According to DFT-r2SCAN, a sheet of Mo2ReS5Se (+1.6% biaxial strain in its plane) (remark: doubtful) has a density of states within about 0.2 eV of the Fermi level of 0.252 states/eV per atom.
According to optB88-vdW, HfTiNbN3 (P3m1) (-2.4% biaxial strain in the (0001) plane) has a density of states within about 0.2 eV of the Fermi level of 0.404 states/eV per atom, an energy relative to the unstrained cell of 16.62 meV/atom and a mean in-plane stress, positive in tension of -10.22 GPa.
According to DFT-r2SCAN, ordered Hf0.25Ti0.75N (C2/m, no. 12) has a density of states within about 0.2 eV of the Fermi level of 0.405 states/eV per atom.
According to DFT-PBE, TiCoSi (P-62m, no. 189) (-3.6% (11-20) biaxial strain, out-of-plane dimension fixed) has a density of states within about 0.2 eV of the Fermi level of 0.764 states/eV per atom and a mean in-plane stress, positive in tension of -18.84 GPa.
According to DFT-PBE, ZnAl2 (P-3m1, no. 164) ((0001)-plane biaxial strain: -1%) has a density of states within about 0.2 eV of the Fermi level of 0.353 states/eV per atom, a mean Fermi velocity of 12.68 10⁵ m/s, an energy relative to the unstrained cell of 2.053 meV/atom and a mean in-plane stress, positive in tension of -2.153 GPa.
At the DFT (LDA) level, MoPtS4 (C2/m) shows a density of states within about 0.2 eV of the Fermi level of 0.511 states/eV per atom.
At the revTPSS level, TiNbCSi (R3m, no. 160) (P = 6 GPa) shows a density of states within about 0.2 eV of the Fermi level of 0.560 states/eV per atom and a mean Fermi velocity of 4.388 10⁵ m/s.
According to WC, L12 Pd3Fe has a density of states within about 0.2 eV of the Fermi level of 0.873 states/eV per atom, a mean Fermi velocity of 3.005 10⁵ m/s, a spin polarisation near the Fermi level of -45.09 % and a largest spin moment on one atom of 3.323 μB. Experimentally, Pd3Fe (Pm-3m) has an ordered moment of 3.1 μB (ordered, for Fe).
According to DFT-PBEsol, NbW2GeSi5 (Cm, no. 8) has a density of states within about 0.2 eV of the Fermi level of 0.259 states/eV per atom.
According to DFT-PBEsol, ordered AlAs0.5Sb0.5 (P-4m2, no. 115) has a density of states within about 0.2 eV of the Fermi level of 0.373 states/eV per atom.
According to WC, V (Im-3m) (at 6 GPa) has a density of states within about 0.2 eV of the Fermi level of 1.657 states/eV per atom and a mean Fermi velocity of 4.222 10⁵ m/s.
According to DFT-r2SCAN, Cu6ZnBi (Pmm2, no. 25) ((010)-plane biaxial strain: -1%) has a density of states within about 0.2 eV of the Fermi level of 0.285 states/eV per atom, an energy relative to the unstrained cell of 0.598 meV/atom and a mean in-plane stress, positive in tension of -0.731 GPa.
According to MS2, chromium monoboride (CrB) (Pnma, no. 62) has a density of states within about 0.2 eV of the Fermi level of 0.688 states/eV per atom.
According to DFT (LDA), FePtPdNi (Pmmm, no. 47) has a density of states within about 0.2 eV of the Fermi level of 0.961 states/eV per atom, a mean Fermi velocity of 3.039 10⁵ m/s, a spin polarisation near the Fermi level of -56.87 % and a largest spin moment on one atom of 3.110 μB.
According to PW91, AlCu (P63/mmc) (on the lattice of SnCu) has a density of states within about 0.2 eV of the Fermi level of 0.533 states/eV per atom and a mean Fermi velocity of 8.657 10⁵ m/s.
According to DFT (LDA), TaNb4CN4 (Amm2, no. 38) (P = 12 GPa) has a density of states within about 0.2 eV of the Fermi level of 0.316 states/eV per atom.
At the LAK level, KSrNb2O6 (P4/mmm, no. 123) shows a density of states within about 0.2 eV of the Fermi level of 0.185 states/eV per atom.
According to DFT-PBEsol, hcp zinc metal has a density of states within about 0.2 eV of the Fermi level of 0.187 states/eV per atom and a mean Fermi velocity of 14.86 10⁵ m/s.
According to LAK, Yb3SnO (Pm-3m, no. 221) has a density of states within about 0.2 eV of the Fermi level of 0.035 states/eV per atom.
According to r2SCAN+rVV10, ZrMoCN (P3m1, no. 156) has a density of states within about 0.2 eV of the Fermi level of 0.716 states/eV per atom and a mean Fermi velocity of 2.986 10⁵ m/s.
According to SCAN, ReC2 (P63/mmc, no. 194) (keeping the ReB2 lattice) has a density of states within about 0.2 eV of the Fermi level of 0.531 states/eV per atom.
According to SCAN, NiPb2 (Pnnm, no. 58) has a density of states within about 0.2 eV of the Fermi level of 0.548 states/eV per atom.
According to WC, InBP2 (P-4m2, no. 115) ((001)-plane biaxial strain: +1.5%) has a density of states within about 0.2 eV of the Fermi level of 0.067 states/eV per atom.
At the DFT-PBE level, AgCu5Sn2 (Pm) (+2% biaxial strain in the (010) plane, other dimensions held) (remark: doubtful) shows a density of states within about 0.2 eV of the Fermi level of 0.286 states/eV per atom.
At the PW91 level, NiAuRuAl (Pmmm, no. 47) (P = 9 GPa) shows a density of states within about 0.2 eV of the Fermi level of 0.831 states/eV per atom and a mean Fermi velocity of 2.561 10⁵ m/s.
According to optB88-vdW, vanadium(III) nitride (VN) (P63mc, no. 186) has a density of states within about 0.2 eV of the Fermi level of 0.511 states/eV per atom and a mean Fermi velocity of 2.293 10⁵ m/s.
According to WC, KLaNb2Se6 (P4/mmm, no. 123) has a density of states within about 0.2 eV of the Fermi level of 0.503 states/eV per atom.
According to rSCAN, BaAlSn (P-6m2, no. 187) has a density of states within about 0.2 eV of the Fermi level of 0.454 states/eV per atom and a mean Fermi velocity of 5.364 10⁵ m/s.
At the BLYP level, PtPd2NiSi4 (Pm, no. 6) ((010)-plane biaxial strain: +1%) shows a density of states within about 0.2 eV of the Fermi level of 0.275 states/eV per atom.
According to WC, B2 LuAu ((001)-plane biaxial strain: +1%) has a density of states within about 0.2 eV of the Fermi level of 0.480 states/eV per atom, a mean Fermi velocity of 7.182 10⁵ m/s and a mean in-plane stress, positive in tension of 0.458 GPa.
According to WC, NbMo (R-3m, no. 166) has a density of states within about 0.2 eV of the Fermi level of 0.888 states/eV per atom and a mean Fermi velocity of 5.915 10⁵ m/s.
At the DFT (LDA) level, ordered Mg0.75Zn0.25Se (Pm-3m, no. 221) (remark: doubtful) shows a density of states within about 0.2 eV of the Fermi level of 0.069 states/eV per atom.